Computed values

HSE06 on r2SCAN+rVV10 geometries gives Ce-doped antipolar orthorhombic Pbca HfO2 with 12.5% of the cation sites occupied by Ce (zero stress, one Hf28Ce4O64 special quasirandom structure (SQS)) (remark: not checked against measurements) a calculated E_gap (counting any defect levels) of 4.00 eV.
RPBE//rev-vdW-DF2 gives the transfer of one hydrogen atom from adsorbed CH2 to the Mo/N-terminated β-Mo2N(001) surface to leave adsorbed CH (remark: not checked against measurements) a ΔE_rxn (species adsorbed separately) of -0.53 eV.
rev-vdW-DF2 predicts that the bimolecular surface step from Al(N(CH3)2)2* + RuCl4* to Al(N(CH3)2)2Cl* + RuCl3* on RuAl(100) terminated by Al atoms (remark: this method missed its lab check; close to its periodic image, so may depend on the cell's size) has an activation energy relative to the separately adsorbed reactants of 0.09 eV.
HSE06 on r2SCAN geometries predicts that an O atom (bonded to 1 In and 2 Ga at 1.81 to 2.15 Å) in a-InGaZnO4 (cooling rate 3 K/ps) (defect-free quenched configuration #5) (remark: such values missed their lab check; a learned potential made the glass) has a ¹⁷O C_Q of 5.39 MHz.
HSE06 on r2SCAN+rVV10 geometries predicts that the polar Pca2₁ phase of ZrO2 with 6.25 cat.% Mg and compensating vacancies on 3.12% of O sites (0 GPa, one Zr30Mg2O62 quasirandom supercell, spatially uniform +P to −P switching, cross-plane oxygen motion through Pbcm) has a calculated E_gap (at the transition state) of 4.90 eV.
r2SCAN + dilute-defect thermodynamics with r2SCAN vibrations predicts that hafnium antisite on the aluminum site paired with aluminum interstitial in Al3Hf in I4/mmm (lowest-energy configuration found, D0_22 structure) (remark: not checked against measurements) has a log10 of the equilibrium defect concentration per lattice site at 400 °C in the stoichiometric crystal of -14.4, a log10 of the equilibrium defect site fraction (per lattice site) at 400 °C, 0.2 at.% Al excess of -24.2 and a log10 of the equilibrium defect site fraction (per lattice site) at 400 °C, 0.2 at.% Hf excess of -10.4.
HSE06 on r2SCAN+rVV10 geometries gives a free-standing (110) film of 8 cation layers cut from polar orthorhombic (Pca21) HfO2 (polar axis c, at -1.5% biaxial strain, bare) (remark: not checked against measurements) a surface energy (mean of both faces, relative to the equally strained crystal) of 1.75 J/m², an excess energy over the strain-free bulk monoclinic polymorph (P21/c) of 580.6 meV per cation, an energy of the equally strained parent crystal relative to the unstrained bulk monoclinic (P21/c) phase of 98.6 meV per cation and an absolute electrostatic potential energy difference between the vacuum regions on either side of the slab of 0.00 eV.
HSE06-D3//r2SCAN+rVV10 predicts that W(NtBu)2(NMe2)2 adsorbed on Si(111), with one H on each top Si atom (coverage 0.65 per nm², intact) (remark: not checked against measurements) has an E_ads (negative for stable adsorption) of -0.76 eV.
scalar-relativistic MP2 gives an isolated pair of neutral Li and Lu atoms (lowest electronic state found, spin-unrestricted) (remark: unlike r2SCAN's) an excess of α over β electrons at an interatomic distance of 0.125 Å of 4 and an excess of α over β electrons at an interatomic distance of 0.35 Å of 2.
HSE predicts that amorphous oxide of indium and zinc, metal atomic ratio 2:1 (remark: a learned potential made the glass; this method's gaps are too narrow, to judge by measurements; larger cells give narrower gaps) has a calculated electronic band gap, tail states included of 1.90 eV.
r²SCAN gives H interstitial in an amorphous Ga-Zn mixed oxide (Ga:Zn = 2:1 by moles of metal) (q = +1, hydroxyl site: O coordinated by Zn (1.91 Å), Zn (1.95 Å), Zn (2.08 Å), next O 1.6 Å away from H) (remark: a learned potential made the glass; this method's wavenumbers just missed their lab check) a harmonic O-H stretching frequency of 2768 1/cm, an O-H bond length of 1.016 angstrom and a net atomic charge of H from Bader analysis of 0.63 e.
ωB97M-V/SMD//B3LYP-D4 with no outer waters predicts that [Ca(OH)(H2O)6]⁺ in aqueous solution (capped trigonal prismatic, singlet) has an E(HOMO) of -9.989 eV, a LUMO level (possibly a diffuse orbital) of 0.395 eV, an implicit solvation energy of -345.9 kJ mol⁻¹ and a dipole moment about the center of mass of 10.75 D.
r2SCAN+rVV10 predicts that the polar Pca2₁ phase of ZrO2 with 12.5 cat.% Fe and compensating vacancies on 3.12% of O sites (zero stress, one Zr28Fe4O62 special quasirandom structure (SQS)) (remark: not checked against measurements) has a unit-cell edge length a of 5.260 angstrom, a lattice parameter b of 5.045 angstrom and a lattice constant c of 5.080 angstrom.
transition-state theory with Eckart tunneling on ωB97M-V//ωB97X-D3(BJ) predicts that the bimolecular gas-phase exchange SiF4 + AlCl3 → SiClF3 + AlCl2F (remark: not checked against measurements) has a log10(k∞/cm³ molecule⁻¹ s⁻¹) at 100 °C of -17.5, a log10(k∞/cm³ molecule⁻¹ s⁻¹) at 200 °C of -16.8, a log10(k∞/cm³ molecule⁻¹ s⁻¹) at 300 °C of -16.3 and a log10(k∞/cm³ molecule⁻¹ s⁻¹) at 400 °C of -16.0.
r2SCAN+rVV10 predicts that a trivalent silicon defect bonded to three oxygen atoms near the SiO2/Si(001) interface in model 2 (2.6 Å into the amorphous SiO2 from interface 1, total charge 0, reaction: Si• + H2 → Si-H + H) (remark: one path at one site in one model; the products have a lower arrangement; the same calculation in HSE06 missed its lab check) has an activation energy of the reverse reaction of 0.22 eV.
transition-state theory with Eckart tunneling on ωB97M-V//ωB97X-D3(BJ) gives the gas-phase reaction MoH2Cp2 + SiCl(OSiH3)3 → MoH2CpCl + Si(OSiH3)3(cyclo[CHCHCHCHCH]) (second reactant: a molecular model of a chloride; surface modeled: silica) (remark: not checked against measurements) a log₁₀ reaction probability per collision (100 °C, high-pressure limit) of -35.4, a log₁₀ reaction probability per collision (200 °C, high-pressure limit) of -29.7, a log₁₀ reaction probability per collision (300 °C, high-pressure limit) of -25.9 and a log₁₀ reaction probability per collision (400 °C, high-pressure limit) of -23.2.
r2SCAN+rVV10 predicts that defective CaTiO3 in the perovskite structure with 2 H_int and 1 calcium vacancy per 8-formula-unit cell (lowest-energy config. found, stress = 0, SG P1, pseudocubic a ≤ b ≤ c) (remark: not checked against measurements) has a unit-cell edge length a of 3.803 angstrom, a b of 3.805 angstrom, a lattice parameter c of 3.831 angstrom, a formula-unit volume of 55.43 Å³, an average bond angle at anions shared by neighboring octahedra of 152.8 ° and a max(abs(α − 90°), abs(β − 90°), abs(γ − 90°)) of 0.8 °.
r2SCAN-D4//ωB97X-D3(BJ) gives the Co(CO)3 + Br⁺ + 2e⁻ channel in the electron ionization of gas-phase CoBr(CO)3 (remark: not checked against measurements; a ground state's spin is unsure) a thermodynamic threshold (T = 0 K) of 14.69 eV.
ωB97X-D3(BJ) gives gaseous SiF2(SMe) (name: difluoro(methanethiolato)silicon) a Hirshfeld atomic charge of Si of 0.40 e, a partial charge per F atom (Hirshfeld) of -0.20 e, a Hirshfeld charge on the methanethiolato ligand of -0.01 e, an unpaired spin population on silicon from Hirshfeld analysis of 0.69, a Hirshfeld atomic spin population of each F of 0.07 and a Hirshfeld spin population on the methanethiolato ligand of 0.19.
r2SCAN with spin–orbit coupling + Boltzmann transport with a constant mean free path gives 1T-HfTe2 in P-3m1 (structure optimized with r2SCAN) (remark: the same calculation in r2SCAN missed its lab check; without dispersion, so weakly bound layers or chains may lie too far apart; it has a gap, or nearly one, in some functional, so may be no metal; the lattice has imaginary phonons at 295 K in one or more functionals; the mean Hall coefficient's sign depends on the scattering that is assumed; so anisotropic that a polycrystal's value can lie far from the mean) an ordinary Hall coefficient R0 at 295 K in a weak field parallel to a (negative for electron-like carriers) of -154 ×10⁻¹⁰ m³/C, a weak-field ordinary Hall constant at 295 K for a c-axis field (positive if hole-like) of 12.5 ×10⁻¹⁰ m³/C and a low-field ordinary Hall constant at 295 K, averaged over field directions (positive if hole-like) of -98.2 ×10⁻¹⁰ m³/C.
PBE0-D3(BJ)//ωB97X-D3(BJ) predicts that the gas-phase dissociation SiCpF → SiCp + F (remark: not checked against measurements) has a ΔE_diss(0 K) of 6.10 eV.
PBEsol ΔSCF on r2SCAN+rVV10 geometries predicts that a surface Co atom (bonded to 9 Co, and to F of the adsorbate; 0.1 Å above the adsorbate-free surface's top heavy atom; one of 4 alike) beside reacted F2 (split into 2 × F (on Co)) on adsorbate-free Co(0001) (surface coverage 1.19 nm⁻²) (remark: its lab check passed, but had no case like this; other products may be lower; about the mean of a spin-split line) has a Co 2p3/2 binding energy shift relative to the substrate peak of -0.20 eV.
harmonic transition-state theory on r2SCAN+rVV10//rev-vdW-DF2 gives the reaction SiBr2I* → SiBrI* + Br* on Si-terminated NbSi2(10-12) (remark: the same calculation in rev-vdW-DF2 missed its lab check on barriers) a log10 kf(200 °C) in s⁻¹ of 9.7, a log10 kf(300 °C) in s⁻¹ of 10.2, a log10 kf(400 °C) in s⁻¹ of 10.6 and a log10 of the reverse rate constant in s⁻¹ at 300 °C, per site at unit coverages of 5.6.
PBEsol on r2SCAN+rVV10 geometries gives a vacuum-separated ZrO2 (111) slab containing 5 cation planes and constructed from the non-centrosymmetric orthorhombic structure (space group Pca2_1) (top and bottom surfaces each with 2 adsorbed H2O per 46 Å² cell, polar direction c) (remark: the same calculation in r2SCAN+rVV10 missed its lab check; includes the effect of the field from its faces' net charge; it may have no barrier to the lower form; only metastable) a binding energy per adsorbed H2O relative to the pristine film (negative for favorable binding) of -1.285 eV.
RPBE on rescaled rev-vdW-DF2 geometries predicts that N penetration into Mo(111) (1.9 N atoms/nm², from the lowest-energy site within 2.15 Å below the surface to the lowest-energy site at a depth of 2.15–4.3 Å) has an overall barrier height excluding zero-point energy of 1.03 eV.
r2SCAN on HSE06 geometries gives Zn on Ga's site in beta-Ga2O3 in C2/m (charge +1, spin 1, on the Ga site with 4 O at a mean 1.84 Å, about Cs symmetry, nucleus: Ga with 6 O at 1.92 to 2.06 Å, 2.04 Å from the atom with the most spin, mean of 2 alike) (remark: the isotropic part lacks core polarization; in a test radical the isotropic part was over 25% off the all-electron value) a ⁶⁹Ga isotropic hyperfine coupling of -24.6 MHz and an anisotropic part (A∥ − a_iso)/2 of the ⁶⁹Ga hyperfine interaction of 0.18 MHz.
r2SCAN+rVV10 gives RuCpEt(CO)2 adsorbed on W(110), with half a layer of O in threefold hollows (2×1) (coverage 0.88 per nm², intact) a net atoms-in-molecules (Bader) charge on the adsorbate of -1.23 e and a work function shift upon adsorption of -1.02 eV.
r2SCAN+rVV10 predicts that restructured a-Ta2O5 with OH groups after adsorption of 0.8 HF molecules per nm² (1.27 nm² surface cell) (remark: one patch of a glass that a learned potential made) has a Bader charge state (average net charge) of newly added H attached to 1 O of 0.63 e and an average H–O distance for added H with 1 bonded O neighbours of 0.967 angstrom.
r²SCAN gives an O atom (bonded to 2 In and 1 Ga; 3.29 Å from the defect) at an O vacancy (charge +2; the missing O was bonded to 1 In, 1 Ga and 2 Zn; nearest metals Zn at 2.4 Å, Zn at 2.4 Å, Ga at 2.6 Å, Zn at 3.3 Å and Ga at 3.4 Å) in amorphous phase of In-Ga-Zn-O with 1:1:2 cation stoichiometry (remark: such values missed their lab check; a learned potential made the glass; includes a lasting rearrangement of the glass; the sign means little, as η is near 1) a ¹⁷O C_Q of 3.95 MHz and a quadrupolar asymmetry parameter ηQ of 0.95.
PBE0-D3(BJ)//ωB97X-D3(BJ) gives the gas-phase dissociation BCl(OH)2 → BCl(OH) + OH (remark: not checked against measurements) a ΔE_diss(0 K) of 6.12 eV.
vdW-DF2 predicts that atomic N adsorbed on TiN(111), with a full layer of O in the places of the next N, and H on one O in three (coverage of 1.08 nm⁻²) (remark: not checked against measurements; an idealized termination; a bond of the surface opens) has an E_ads (negative for stable adsorption) of -6.15 eV and an adsorption energy with respect to 1/2 N2(g) of -1.03 eV.
HSE gives an interstitial H2 molecule in 4:2:3 amorphous In-Ga-Zn oxide (ratio In:Ga:Zn) (void-adjacent sites (mean), Fermi energy at the CB minimum, w.r.t. H2 gas) (remark: a learned potential made the glass; not checked against measurements) a defect formation energy for undissociated H2 at charge 0 of 0.28 eV.